DFT results

Within r2SCAN+U, Mn3CrO6 (R-3) (evaluated at temperature T = 600 K) is found to have a lattice contribution to the thermal conductivity of 3.7 W/(m·K), an isotopically pure lattice thermal conductivity of 3.7 W/(m·K), a lattice thermal conductivity at a grain size of 100 nm of 2.9 W/(m·K), a thermal diffusivity α (lattice only) of 1.0 mm²/s, a CV of 3.74 MJ/(m³ K) and a heat-capacity-weighted relative anharmonic linewidth (% of phonon frequency) of 4.0.
Within r2SCAN meta-GGA, BiMg2InO6 (R3) is found to have a hole effective mass in the Fröhlich model of 3.5 mₑ and a me* (Fröhlich model) of 0.35 mₑ.
Within r2SCAN with spin–orbit coupling, p-type conduction in HfTi2N4 (Cmcm) (remark: The undoped crystal's own electrons and holes change the coefficient by 10 μV/K or more up to 10²¹ per cm³ at 300 K, up to 10²¹ at 600 K and up to 10²¹ at 900 K, and the second set's often at heavier doping and lower temperature too. Those values hang on the overlap, and on giving electrons and holes the same relaxation time. r2SCAN can close a real gap. HSE06 gives these bands no gap) is found to have a S at carrier concentration 1e+18 cm⁻³ and T = 600 K of 2 μV K⁻¹, a S at carrier concentration 1e+19 cm⁻³ and T = 600 K of 3 μV K⁻¹, a S at carrier concentration 1e+20 cm⁻³ and T = 600 K of 6 μV K⁻¹ and a S at carrier concentration 1e+21 cm⁻³ and T = 600 K of 34 μV K⁻¹.
Within r2SCAN+U+rVV10, TiOBr (Pmmn) (evaluated at temperature T = 300 K) is found to have a median speed of the phonons responsible for heat conduction along the hardest heat-flow direction of 1.5 km s⁻¹ and a median relaxation time of heat-carrying phonons along the lowest-κ direction of 67 ps.